Calculated properties

r2SCAN gives ScGaAl2O6 [P-3m1] a computed minimum direct band gap of 4.140 eV.

rev-vdW-DF2 gives a two-dimensional crystal of Cr3 Te8 Ti1 [R-3m] (2-layer-thick film) (remark: doubtful) a cleavage energy Ecl of 0.40 J/m^2.

HSE06 gives Co4 Ge3 Hf6 Si3 [Amm2] a computed band gap of 0.00 eV.

PBEsol gives the (110) face of Ag5 Mg4 Zr1 [P4/mmm] (9.0-Å-thick slab) a specific surface energy of 1.12 J/m^2.

HSE06 gives the (100) face of Co1 Ir2 Ni1 [I-4m2] (3.6-Å-thick slab) (remark: doubtful: it includes the strain energy of another functional's geometry) a specific surface energy of 1.51 J/m^2.

DD-r2SCANH predicts that W_Nb in Nb3 O6 Zr1 [R-3] (site fraction 1/12) has a computed E_LUMO − E_HOMO of 1.271 eV, a total magnetization of the cell of 1 Bohr magnetons and a maximum site-projected spin moment of 0.458 Bohr magnetons.

r2SCAN+SOC predicts that neutral H_i in Au1 Ga4 La2 Rh3 [P-4m2] (supercell size: 30 atoms) has an average DOS within approximately ±0.4 eV of the Fermi level of 0.654 states/eV per atom.

HSE06 predicts that Sb substituting for Si in ScCu2Si [Cmcm] (1 in 8) (remark: doubtful: it includes the strain energy of another functional's geometry) has a substitution energy E_sub of 0.07 eV.

LDA predicts that Pb substituting for Ca (site 2 of 2) in Ca3V2O8 [C2/m] (1 in 12) (remark: doubtful: it includes the strain energy of another functional's geometry) has a substitution energy E_sub of 4.71 eV.

HSE06 gives S_Se (3-fold site) in a sheet of Bi2 Se2 Te1 (25% S-doped) (remark: doubtful) an electron affinity χ of 4.38 eV.

r2SCAN predicts that neutral V_N (6-fold site) in Hf3 N8 Ti1 Zr3 [R-3m] (supercell size: 60 atoms) (remark: doubtful) has an average DOS within approximately ±0.4 eV of the Fermi level of 0.220 states/eV per atom.

HSE06 gives Ba1 La2 O8 Sr1 V2 [Amm2] (remark: doubtful) a computed band gap of 0.80 eV.

PBEsol predicts that Ba2 H2 Se1 [I4/mmm] has a bulk modulus of 38 GPa.

PET-OMAD-S (machine-learned potential) predicts that the (010) face of Ru1 Sn4 [Ccce] (11.8-Å-thick slab) has a specific surface energy of 0.57 J/m^2.

HSE06 predicts that the (010) surface of HfZrCoSi2 [C2/m] (3.8 Å film) has a computed band gap of 0.00 eV.

r2SCAN+D3(BJ)-ATM predicts that Se substituting for I in CsCaI3 [R-3c] (1 in 18) has a total magnetization of the cell of 1 Bohr magnetons and a maximum site-projected spin moment of 0.682 Bohr magnetons.

HSE03 predicts that the (001) face of Sn1 Ta1 [P213] (8.1-Å-thick slab) has a computed band gap of 0.00 eV.

PBEsol predicts that the (11-20) face of Al1 Au6 La2 [P-3m1] (12.5-Å-thick slab) has a WF of 4.35 eV.

LDA predicts that the (101) face of I1 S4 Ti2 Y1 [P4/mmm] (8.3-Å-thick slab) (remark: doubtful: it includes the strain energy of another functional's geometry) has a specific surface energy of 0.25 J/m^2.

r2SCAN predicts that N6 Nb1 Ti3 Zr2 [Pmm2] has an a of 3.105 Å, a b-axis length of 4.398 Å and a c-axis lattice parameter of 9.325 Å.

HSE06 gives the (10-10) face of Ba1 Ru1 Y3 [P63/mmc] (13.4-Å-thick slab) a computed band gap of 0.00 eV.

r2SCAN predicts that Ba1 O3 Sr3 [R3m] has a density ρ of 3.823 g cm⁻³, a mean nearest-neighbour distance of 2.449 Å, an a of 8.238 Å, a c-axis lattice parameter of 9.938 Å, a Ba–neighbour distance averaged over the 3 closest atoms of 2.555 Å and a Sr–neighbour distance averaged over the 3 closest atoms of 2.435 Å.

HSE06 gives Ni1 Sc1 Sn1 [Pnma] an average DOS within approximately ±0.4 eV of the Fermi level of 0.357 states/eV per atom.

HSE03 predicts that neutral V_Mo in Mo1 Nb2 W1 [P4/mmm] (supercell size: 32 atoms) has an average DOS within approximately ±0.4 eV of the Fermi level of 0.655 states/eV per atom.

PBEsol gives the (10-10) face of thallium cobalt trichloride [P63/mmc] (5.9-Å-thick slab) a total magnetic moment per atom of 0.60 μ_B/atom.

HSE06+D3(BJ) predicts that Bi4 Sb2 Se1 Te8 [P3m1] has a computed largest gap near EF of 0.615 eV and a computed E_LUMO − E_HOMO of 0.615 eV.

DD-r2SCANH predicts that neutral V_Y in H6 K1 Ru1 Y1 [F-43m] (supercell size: 72 atoms) has a computed E_LUMO − E_HOMO of 1.505 eV, a total magnetization of the cell of 3 Bohr magnetons and a maximum site-projected spin moment of 0.393 Bohr magnetons.

HSE03 gives the (101) face of Ca1 Cu4 Zn4 [I4/m] (7.6-Å-thick slab) a computed band gap of 0.00 eV.

vdW-DF2 gives neutral Sn_i in Cd1 K2 Sn1 [Cmcm] (32-atom host supercell, chemical potentials taken from the elemental phases) (remark: doubtful: it includes the strain energy of another functional's geometry) a formation energy E_f of 1.37 eV.

MS-B86bl predicts that neutral V_Y in Ag1 Ca2 Y1 [P4mm] (32-atom host supercell, chemical potentials taken from the elemental phases) (remark: doubtful: it includes the strain energy of another functional's geometry) has a formation energy E_f of 1.09 eV.

r2SCAN gives the (100) face of Co2 Ga5 Sr1 [Immm] (7.9-Å-thick slab) a specific surface energy of 1.26 J/m^2.

HSE06 predicts that the (010) face of Ca1 Ga2 Sr1 [Amm2] (4.1-Å-thick slab) (remark: doubtful: it includes the strain energy of another functional's geometry) has a specific surface energy of 0.59 J/m^2.